Crystal, Symmetry, Functional, r.m.s. amplitude of vibration of selenium parallel to the a axis at 298 K [Å], √⟨u_b²⟩ of Se at 298 K [Å], rms thermal displacement of Se atoms parallel to c at 298 K [Å]
Sr₂P₂Se₆, "P2₁/c, #14", r2SCAN+rVV10, 0.121, 0.122, 0.115